Calculated properties

Q: What does r²SCAN give for orthorhombic Y<sub>4</sub>As<sub>3</sub>P (Cmmm)?
A: The interband ε2 (0.5 eV) is 0.77, the interband ε2 (0.75 eV) is 0.31, the interband ε2 (1 eV) is 5.8, the interband ε2 (1.25 eV) is 10, the interband ε2 (1.5 eV) is 12 and the interband ε2 (2 eV) is 10.

Task: estimate the r²SCAN result for ScBC (P63/mmc).
Answer: interband ε2 (0.5 eV) 37, interband ε2 (0.75 eV) 36, interband ε2 (1 eV) 31, interband ε2 (1.25 eV) 25, interband ε2 (1.5 eV) 22 and interband ε2 (2 eV) 18

Task: estimate the r²SCAN result for orthorhombic Y<sub>3</sub>Mg<sub>2</sub>Pd<sub>2</sub>CuAl (Amm2).
Answer: interband ε2 (3 eV) 9.7 and interband ε2 (5 eV) 5.9

Q: What does r²SCAN give for rhombohedral Sc<sub>3</sub>TiNb<sub>3</sub>N<sub>8</sub> (R-3m)?
A: The interband ε2 (3 eV) is 8.6 and the interband ε2 (5 eV) is 5.5.

Q: What does r²SCAN give for tetragonal Sr<sub>2</sub>In<sub>5</sub>Al<sub>3</sub> (P-4m2)?
A: The interband ε2 (0.5 eV) is 40, the interband ε2 (0.75 eV) is 23, the interband ε2 (1 eV) is 16, the interband ε2 (1.25 eV) is 26, the interband ε2 (1.5 eV) is 35 and the interband ε2 (2 eV) is 27.

Task: estimate the r²SCAN result for orthorhombic IrAuZn<sub>2</sub> (Cmmm).
Answer: interband ε2 (3 eV) 13 and interband ε2 (5 eV) 8.6

Task: estimate the r²SCAN result for rhombohedral MgAu<sub>4</sub>ZnAl<sub>2</sub> (R-3m).
Answer: interband ε2 (3 eV) 5.8 and interband ε2 (5 eV) 2.7

Task: estimate the r²SCAN result for monoclinic Hf<sub>2</sub>RhGe (P2<sub>1</sub>/m).
Answer: interband ε2 (3 eV) 14 and interband ε2 (5 eV) 11

Task: estimate the r²SCAN result for V6SnSb (Pm-3).
Answer: interband ε2 (3 eV) 18 and interband ε2 (5 eV) 6.3

Task: estimate the r²SCAN result for LaZr4N6 (Cmcm).
Answer: interband ε2 (3 eV) 4.3 and interband ε2 (5 eV) 8.6

Q: What does r²SCAN give for Ti4N5 (I4/m)?
A: The interband ε2 (3 eV) is 10 and the interband ε2 (5 eV) is 9.3.

Q: What does r²SCAN give for MgPdIn (I4mm)?
A: The interband ε2 (0.5 eV) is 9.7, the interband ε2 (0.75 eV) is 13, the interband ε2 (1 eV) is 32, the interband ε2 (1.25 eV) is 27, the interband ε2 (1.5 eV) is 17 and the interband ε2 (2 eV) is 17.

Task: estimate the r²SCAN result for orthorhombic MoCrNiRu (Pmmm).
Answer: interband ε2 (0.5 eV) 84, interband ε2 (0.75 eV) 83, interband ε2 (1 eV) 80, interband ε2 (1.25 eV) 65, interband ε2 (1.5 eV) 54 and interband ε2 (2 eV) 42

Q: What does r²SCAN give for tetragonal ScMnSi (P4/nmm)?
A: The interband ε2 (0.5 eV) is 26, the interband ε2 (0.75 eV) is 31, the interband ε2 (1 eV) is 29, the interband ε2 (1.25 eV) is 27, the interband ε2 (1.5 eV) is 23 and the interband ε2 (2 eV) is 17.

Task: estimate the r²SCAN result for hexagonal Y<sub>2</sub>Ir<sub>3</sub>Si (P6<sub>3</sub>/mmc).
Answer: interband ε2 (3 eV) 19 and interband ε2 (5 eV) 8.2

Task: estimate the r²SCAN result for orthorhombic Mg<sub>2</sub>RhZn (Cmcm).
Answer: interband ε2 (3 eV) 13 and interband ε2 (5 eV) 4.6

Q: What does r²SCAN give for monoclinic Ba<sub>2</sub>GeSi (P2<sub>1</sub>/m)?
A: The interband ε2 (3 eV) is 14 and the interband ε2 (5 eV) is 6.3.

Task: estimate the r²SCAN result for rhombohedral Sr<sub>2</sub>Mg<sub>17</sub> (R-3m).
Answer: interband ε2 (3 eV) 3.7 and interband ε2 (5 eV) 0.93

Q: What does r²SCAN give for tetragonal BaAu<sub>2</sub>GaGe (P4/nmm)?
A: The interband ε2 (3 eV) is 9.0 and the interband ε2 (5 eV) is 5.9.

Task: estimate the r²SCAN result for Sr (P63/mmc).
Answer: interband ε2 (0.5 eV) 37, interband ε2 (0.75 eV) 41, interband ε2 (1 eV) 24, interband ε2 (1.25 eV) 17, interband ε2 (1.5 eV) 14 and interband ε2 (2 eV) 7.0

Q: What does r²SCAN give for tetragonal NiCu (I4<sub>1</sub>/amd)?
A: The interband ε2 (0.5 eV) is 49, the interband ε2 (0.75 eV) is 28, the interband ε2 (1 eV) is 30, the interband ε2 (1.25 eV) is 46, the interband ε2 (1.5 eV) is 29 and the interband ε2 (2 eV) is 17.

Q: What does r²SCAN give for Ni2PdSn (Fm-3m)?
A: The interband ε2 (3 eV) is 9.6 and the interband ε2 (5 eV) is 7.1.

Task: estimate the r²SCAN result for orthorhombic Ba<sub>2</sub>PtGe (Amm2).
Answer: interband ε2 (3 eV) 11 and interband ε2 (5 eV) 7.3

Task: estimate the r²SCAN result for skutterudite LaOs<sub>4</sub>P<sub>12</sub>.
Answer: interband ε2 (3 eV) 14 and interband ε2 (5 eV) 21

Task: estimate the r²SCAN result for orthorhombic AgIn<sub>8</sub>Ga<sub>2</sub> (Immm).
Answer: interband ε2 (0.5 eV) 191, interband ε2 (0.75 eV) 119, interband ε2 (1 eV) 80, interband ε2 (1.25 eV) 56, interband ε2 (1.5 eV) 36 and interband ε2 (2 eV) 16

Q: What does r²SCAN give for orthorhombic LaY<sub>3</sub>B<sub>24</sub> (Pmmm)?
A: The interband ε2 (0.5 eV) is 13, the interband ε2 (0.75 eV) is 3.6, the interband ε2 (1 eV) is 1.7, the interband ε2 (1.25 eV) is 1.2, the interband ε2 (1.5 eV) is 0.86 and the interband ε2 (2 eV) is 0.83.

Task: estimate the r²SCAN result for orthorhombic Mg<sub>2</sub>Pt<sub>3</sub>Al (Cmmm).
Answer: interband ε2 (0.5 eV) 23, interband ε2 (0.75 eV) 26, interband ε2 (1 eV) 29, interband ε2 (1.25 eV) 20, interband ε2 (1.5 eV) 16 and interband ε2 (2 eV) 14

Task: estimate the r²SCAN result for orthorhombic La<sub>2</sub>CuAl (Imm2).
Answer: interband ε2 (0.5 eV) 81, interband ε2 (0.75 eV) 62, interband ε2 (1 eV) 34, interband ε2 (1.25 eV) 27, interband ε2 (1.5 eV) 30 and interband ε2 (2 eV) 20

Q: What does r²SCAN give for L12 Hf<sub>3</sub>Al?
A: The interband ε2 (0.5 eV) is 59, the interband ε2 (0.75 eV) is 57, the interband ε2 (1 eV) is 52, the interband ε2 (1.25 eV) is 44, the interband ε2 (1.5 eV) is 31 and the interband ε2 (2 eV) is 32.

Task: estimate the r²SCAN result for ScMgAu4Al2 (R-3m).
Answer: interband ε2 (3 eV) 9.8 and interband ε2 (5 eV) 5.3

Task: estimate the r²SCAN result for ScCo2Ga3 (P6/mmm).
Answer: interband ε2 (3 eV) 15 and interband ε2 (5 eV) 10

Q: What does r²SCAN give for ZrRh2Au (P4/mmm)?
A: The interband ε2 (0.5 eV) is 21, the interband ε2 (0.75 eV) is 27, the interband ε2 (1 eV) is 20, the interband ε2 (1.25 eV) is 17, the interband ε2 (1.5 eV) is 15 and the interband ε2 (2 eV) is 33.